[HSE06] HfO2 (Pca21), vacancy of Hf, charge -3, spin 1/2, about C1 symmetry, nucleus: Hf with 7 O at 2.03 to 2.26 Å, 3.2 Å from the atom with the most spin (remark: this charge is never the stable one; the electron may be partly the host's own; the isotropic part lacks core polarization): ¹⁷⁷Hf A-tensor eigenvalue of smallest magnitude = -2.81 MHz, ¹⁷⁷Hf A-tensor eigenvalue of intermediate magnitude = -2.89 MHz, hafnium-177 hyperfine interaction tensor eigenvalue farthest from zero = -3.23 MHz